At the EV93 level, SnCu2GeTe4 (#121) shows a density of electronic states g(E) within roughly 0.2 eV on either side of the Fermi level of 0.566 states/eV per atom.

At the AM05 level, CoV3Hf2 (#166) (under uniaxial strain of -2% in the [11-20] direction) shows a density of electronic states g(E) within roughly 0.2 eV on either side of the Fermi level of 0.847 states/eV per atom.

According to DFT (LDA), PdNi2Al (P4/mmm) (-1.5% uniaxial strain along [001], other dimensions held) has a density of electronic states g(E) within roughly 0.2 eV on either side of the Fermi level of 1.057 states/eV per atom, an avg. Fermi velocity vF of 2.417 10⁵ m/s, a spin polarization near the Fermi level of -17.06 % and a largest atomic spin magnetic moment of 0.182 μB.

At the SCAN level, MgLa2Ca (#99) (cell parameters taken from CaLa2Zn) shows a density of electronic states g(E) within roughly 0.2 eV on either side of the Fermi level of 1.083 states/eV per atom and an avg. Fermi velocity vF of 3.096 10⁵ m/s.

According to r²SCAN+SOC, GaPtV6 (#200) (remark: doubtful) has a density of electronic states g(E) within roughly 0.2 eV on either side of the Fermi level of 1.135 states/eV per atom.

According to rev-vdW-DF2, Pt2CdSi2 (#12) (cell parameters taken from MgPt2Si2) has a density of electronic states g(E) within roughly 0.2 eV on either side of the Fermi level of 0.335 states/eV per atom.

According to DFT (LDA), Al2Co2Si (#164) (under uniaxial strain of -2% in the [0001] direction) has a density of electronic states g(E) within roughly 0.2 eV on either side of the Fermi level of 0.590 states/eV per atom, a strain-induced change in total energy of 4.760 meV atom⁻¹ and a uniaxial stress (+ tensile, − compressive) of -6.211 GPa.

At the LDA (VWN) level, C40 TaSi2 (#181) shows a density of electronic states g(E) within roughly 0.2 eV on either side of the Fermi level of 0.357 states/eV per atom.

At the DFT (r2SCAN) level, InGaAsBi (#115) shows a density of electronic states g(E) within roughly 0.2 eV on either side of the Fermi level of 0.038 states/eV per atom.

At the LDA (VWN) level, HfPd2Ag (I4/mmm) shows a density of electronic states g(E) within roughly 0.2 eV on either side of the Fermi level of 0.368 states/eV per atom and an avg. Fermi velocity vF of 5.538 10⁵ m/s.

At the hybrid DFT (HSE06) level, NiW3Ta2 (#166) shows a density of electronic states g(E) within roughly 0.2 eV on either side of the Fermi level of 0.987 states/eV per atom.

At the DFT (r2SCAN) level, AlPd5Ge (#123) shows a density of electronic states g(E) within roughly 0.2 eV on either side of the Fermi level of 0.277 states/eV per atom.

At the rVV10 level, GeSe2 (#186) (remark: doubtful: it relaxed to a cell whose proportions differ from the given one's by over 8%) shows a density of electronic states g(E) within roughly 0.2 eV on either side of the Fermi level of 0.355 states/eV per atom.

At the SCAN level, HfVSi (P4/nmm) shows a density of electronic states g(E) within roughly 0.2 eV on either side of the Fermi level of 0.436 states/eV per atom.

At the DFT (r2SCAN) level, In3Li (Pm-3m) (on the lattice of In3Ga) (remark: doubtful: the k-mesh, or the interpolation on it, may be too coarse) shows a density of electronic states g(E) within roughly 0.2 eV on either side of the Fermi level of 0.456 states/eV per atom and an avg. Fermi velocity vF of 10.64 10⁵ m/s.

According to DFT (r2SCAN), CdAu (#166) has a density of electronic states g(E) within roughly 0.2 eV on either side of the Fermi level of 0.304 states/eV per atom, a Hill-averaged shear modulus GH of 13.91 GPa, an aggregate Young's modulus Y (VRH) of 39.88 GPa, a c11 of 106.3 GPa, a c12 of 84.65 GPa and a c13 of 95.84 GPa.